First-principles data

We ran r²SCAN+rVV10 on a single Ti atom adsorbed on W(110) and found that its distance to the nearest W atom (at the easiest hop's saddle) is 2.52 Å, its height above the clean surface's outermost atom (at the easiest hop's saddle) is 2.05 Å, its Bader charge (at the easiest hop's saddle) is 0.83 e and its magnitude of its Hirshfeld spin moment (at the easiest hop's saddle) is 1.30 μB.